Calculated properties

[r2SCAN on r2SCAN+rVV10 geometries] GeS2 in non-crystalline form, reaction S-S + H2O → S-OH + H-S of one molecule with one S-S bond, at one 2.06 Å bond picked for a low transition state, with the attacked S bonded to 1 S and 1 Ge, and the leaving S to 1 S and 1 Ge at an angle of 100° to the bond (remark: not checked against measurements; a learned potential made the glass): insertion energy of the intact molecule from the gas phase to a site beside the bond in the empty glass = -0.30 eV
[PBEsol ΔSCF on r2SCAN+rVV10 geometries] clean (010)-oriented NiSi surface (Pnma convention, b shorter than a and c), C atom (bonded to 3 H and N; one of 6 alike) of intact adsorbed HfCp(NMe2)3, coverage 0.44 per nm² (remark: not checked against measurements; the thin slab distorts; the surface is metastable, as it has a lower form): ΔBE(C 1s) vs. C bonded to 3 H and N in HfCp(NMe2)3(g) (adsorbate-free surface work function added) = -0.27 eV
[DFT-r2SCAN] Au (Fm-3m), F trapped at a vacancy (remark: not checked against measurements; it has a very soft mode at the vacancy, so its vibrations are rough): log₁₀(N_vac/N_host) for a trapped F fraction of 0.5 at T = 100 °C = -19.8, log₁₀(N_vac/N_host) for a trapped F fraction of 0.5 at T = 400 °C = -11.6, log₁₀(N_vac/N_host) for a trapped F fraction of 0.5 at T = 800 °C = -7.9
[DFT-HSE06] monoclinic HfO2, nitrogen-on-oxygen substitution next to a calcium-on-hafnium substitution, charge 0, spin 1/2, on the O site with 3 Hf at a mean 2.08 Å, about C1 symmetry, nucleus: O with 3 Hf at 2.05 to 2.12 Å, 2.53 Å from the atom with the most spin: ¹⁷O isotropic hyperfine coupling constant = -7.40 MHz, uniaxial hyperfine constant b of the oxygen-17 nucleus (A∥ = a + 2b) = -5.21 MHz, nuclear quadrupole coupling constant of ¹⁷O = -0.97 MHz, η = 0.66, spin-up minus spin-down electron count in the atom's Voronoi cell = 0.029 electrons, integrated s spin density inside the atomic PAW sphere = 0.001 electrons
[rev-vdW-DF2] SiBr2* ⟶ SiBr* + Br* on the Si-terminated ZrSi2(021) surface (c < a < b) (remark: this method missed its lab check): barrier height from the adsorbed reactant to the transition state = 0.14 eV, TS energy vs. gas-phase reactant = -2.24 eV
[HSE06 + transition-state theory with r2SCAN prefactors] H_i in a-In-Ga-Zn-O (In:Ga:Zn = 2:3:1), 174-atom sample no. 8 (remark: a learned potential made the glass; the activation energy is too high, to judge by measurements): log₁₀ D_eff (cm² s⁻¹) at 100 °C, accounting for trapping in charge state -1, with the Fermi level at the conduction-band minimum = -18.5
[r2SCAN on HSE06 geometries] MgO (Fm-3m), S on O's site, charge +3, spin 1/2, about C1 symmetry, nucleus: O with 1 S at 1.69 Å and 4 Mg at 2.08 to 2.30 Å, 1.69 Å from the atom with the most spin (remark: this charge is never the stable one): nuclear quadrupole coupling constant of ¹⁷O = -13.3 MHz, spin-up minus spin-down electron count in the atom's Voronoi cell = 0.015 electrons
[PBE0-D3(BJ) on a saddle from the learned potential OrbMol-v2] gas-phase silylation MoCp2Cl2 + SiH4 → Mo(SiH3)Cp2Cl + HCl (remark: not checked against measurements; DFT didn't confirm this saddle): singlet transition-state energy without ZPE relative to the free reactants = 141.6 kJ/mol